With PBE, we obtain for InGaAl2Sb4 in Pm a mean distance from the Sb site to its 4 nearest neighbours of 2.740 Å.